Computed values

According to HISS, Ag2CuAsS4 (Pmn2_1) has a band gap calculated with HISS of 1.70 eV and a computed HISS minimum direct gap minus fundamental gap of 0.00 eV.
According to HISS, stannite CuZn2InSe4 has a band gap calculated with HISS of 1.87 eV and a computed HISS minimum direct gap minus fundamental gap of 0.00 eV.
According to HISS, stannite Cu2ZnSiTe4 has a band gap calculated with HISS of 1.31 eV and a computed HISS minimum direct gap minus fundamental gap of 0.13 eV. In experiments on it, the band gap is 1.47 eV (stannite, 300 K, direct).
According to HISS, NaBO2 (R-3c) has a band gap calculated with HISS of 6.98 eV and a computed HISS minimum direct gap minus fundamental gap of 0.00 eV.